DFT results

At the LAK on r2SCAN geometries level, an O atom (bonded to 2 In and 1 Ga; 3.17 Å from the defect) at an O vacancy holding one H (charge -1; as H on metal; the missing O was bonded to 2 In and 1 Ga; nearest metals In at 1.8 Å, Ga at 2.1 Å, In at 2.4 Å, In at 3.5 Å and Ga at 3.5 Å) in InGaZnO4 (amorphous, quench rate = 270 K/ps) (remark: such values missed their lab check; a learned potential made the glass; it may ionize in a larger cell; metals trap two of the electrons, and in HSE06 such forms are almost never as stable as charge +1) shows a ¹⁷O quadrupole coupling C_Q (eQV_zz/h) of 4.22 MHz.